Task: estimate the r²SCAN result for PrAgAl in Pnma (remark: 4f moments left out).
Answer: net spin moment 0.0 Bohr magnetons per atom

Q: What does HSE give for TlPt₂Se₃ in P3̄m1?
A: The calculated Eg is 0.5 eV.